First-principles data

Formula	Space group	Case	Functional	Remark	Result
CsAgC2	P4/mmm	-	PBEsol	-	compression modulus 27 GPa
Zn5S2Se3	No. 160	-	Stillinger-Weber (force field)	-	cell volume per atom 21.6 Å^3/atom
CaPdNiP2	I-4m2	+3.6% uniaxial strain along [001], other dimensions held	r2SCAN	-	average nearest-neighbor distance 2.494 Å; smallest first-neighbour distance of phosphorus 2.295 Å; maximum distance from P to its first-shell neighbors 2.407 Å
InMg5	No. 123	-	HSE06	without LO-TO splitting	top zone-centre optical mode 235 1/cm